crystal  symmetry  case  theory  result  experimental value
orthorhombic NaBP2O7  No. 54  -  r²SCAN  magnetic moment per atom 0.00 μ_B/atom  -
orthorhombic Tl2BaO4  No. 62  -  HSE06  calculated smallest valence-to-conduction band separation at the same k-point 1.34 eV; calculated band gap including spin-orbit coupling 1.32 eV  -
cubic TiNbRe2  No. 225  -  r²SCAN  E_form -0.44 eV/atom  -
KLiSn4Te5  I-4  -  PBE  calculated smallest valence-to-conduction band separation at the same k-point 0.71 eV  -
trigonal NiPd2Te6  No. 164  wavelength: 633, thickness: 10  r²SCAN+rVV10, for the best-conducting or the mean polarisation  lowest plasmon energy for the most conductive or the average polarisation 19.89 eV  -
tetragonal Ni2BeZn  No. 123  -  PBEsol  electron-phonon resistivity at 300 K 4.2 μΩ-cm  -
cubic RbWO3  No. 221  -  PBEsol  phonon-limited electrical resistivity at 300 K in the lowest-resistivity direction 6.98 μΩ-cm; resistivity anisotropy ρ_max/ρ_min 1.00; 300 K nanowire resistivity for a square cross section 8 nm on a side 16.6 μΩ-cm  -
tetragonal Lu7Y2Pd6Cu  No. 123  -  r²SCAN  E_form -0.71 eV/atom  -
hexagonal thallium magnesium trichloride  No. 194  -  r²SCAN+rVV10  V/N 24.4 Å³ per atom  -
orthorhombic Cd2ZnO3  No. 36  -  r²SCAN  calculated Kane energy at the minimum direct band gap 2.83 eV; calculated absorption onset relative to the band gap 0.08 eV  -
tetragonal TiCrH3  No. 129  -  r²SCAN  mass density 4.45 g/cm³; E_coh per atom 3.33 eV/atom; electronic density of states at the Fermi level N(E_F) 0.243 per eV per atom  -
monoclinic ditin trioxide  No. 14  -  r²SCAN  mass density 6.18 g/cm³; signed distance to the hull of all other phases (positive above) 10 meV atom⁻¹; E_coh per atom 4.68 eV/atom  -
hexagonal BaPdSb  No. 187  -  PBEsol  electron-phonon resistivity at 300 K 34.7 μΩ-cm  -
antifluorite diberyllium boride  No. 225  -  anisotropic Eliashberg theory in PBEsol  T_c obtained by solving the anisotropic Eliashberg equations 6.3 K  -
cubic LuSn3  No. 221  -  r²SCAN  V/N 25.2 Å³ per atom  -
Na3MoO3F3  R3  -  at 0 K, r²SCAN  largest component of the clamped Pockels tensor 3.54 pm/V; maximum clamped electro-optic figure of merit n³r 12.0 pm/V; n³r^S/ε in the optimum orientation (ε ∥ applied field) 2.01 pm/V  -
Rb2TlH3S3  Cm  -  an optimally tuned hybrid (PBE-based)  tuned fraction of short-range exact exchange 45.7 %; spread of the Wannier function used for tuning 2.53 Å²  -
orthorhombic lithium metaborate  No. 46  -  HSE06  E_form -2.35 eV/atom  LiBO2 (P21/c): formation enthalpy -1032.2 kJ/mol (298.15 K)
rhombohedral K3Nb3MoO12  No. 160  -  r²SCAN  mass density 4.49 g/cm³; E_coh per atom 5.85 eV/atom  -
Pd2CuAgH2  Cmmm  -  linear response in PBEsol  electron-phonon coupling constant λ 0.34  -
triclinic Ge4HBr3·2H2O  No. 1  -  HSE06  calculated energy band gap 1.32 eV  -
cubic ordered Hf0.25Zr0.75  No. 221  compare: mixture  PBEsol against the same mixture  PBEsol energy relative to the mixture of competing phases 70 meV atom⁻¹  -
hexagonal InTaS2  No. 194  -  r²SCAN  E_form -1.00 eV/atom  -
monoclinic NbSiS4  No. 12  -  r²SCAN, from the optical spectrum  plasma frequency of the conduction electrons 1.47 eV  -